Calculated properties

Task: estimate the HSE06 result for CoFe5 (Amm2) (uniaxial [100] strain of +2.4%, laterally clamped).
Answer: magnetic moment 2.64 μB/atom

Task: estimate the PBEsol+D3(BJ) result for C20H20AsF6O4S12 (P-1) (2 GPa).
Answer: average DOS within approximately ±0.4 eV of the Fermi level 0.067 states/eV per atom

Task: estimate the EAM (force field) result for Cu7Pd2 (P-31m).
Answer: Voigt–Reuss–Hill shear modulus 29.85 GPa, Hill-averaged Young's modulus 83.08 GPa, elastic stiffness c11 186.9 GPa, elastic stiffness c12 106.3 GPa, elastic stiffness c13 90.13 GPa and elastic stiffness c33 206.1 GPa

Task: estimate the WC result for CsRbPtH4 (I-4m2).
Answer: calculated direct band gap 2.545 eV

Task: estimate the PBEsol result for Eu2In6Cd (P-3m1).
Answer: formation enthalpy -0.37 eV/atom

Task: estimate the PBEsol result for BaGe3O4 (P-62c).
Answer: harmonic mean of the directional hole effective masses 0.788 m_e

Q: What does PET-OMat-S (machine-learned potential) give for Rb3CoH6 (Fm-3m)?
A: The aggregate compressional wave velocity V_P is 3.432 km s⁻¹, the aggregate shear-wave velocity V_S is 1.992 km s⁻¹ and the Debye temperature (elastic) is 262.4 K.

Q: What does r2SCAN give for CoTi2Si2 (C2/m)?
A: The volume is 13.7 A^3/atom.

Task: estimate the r2SCAN+rVV10 result for C5As4 (R3c) (4 GPa).
Answer: volume 13.0 A^3/atom

Task: estimate the r2SCAN result for Co4PdNi (Cm).
Answer: average DOS within approximately ±0.2 eV of the Fermi level 0.870 states/eV per atom, spin polarization near the Fermi level -70.09 % and largest on-site spin moment 2.019 Bohr magnetons

Q: What does PBEsol+D3(BJ) give for C7H7NO2Se4 (P21/c) (cell parameters taken from C7H7NO2S4)?
A: The harmonic mean of the directional hole effective masses is 2.513 m_e.

Q: What does r2SCAN give for Rb2TlPO4 (Imm2)?
A: The median optical transition energy E_med is 10.11 eV.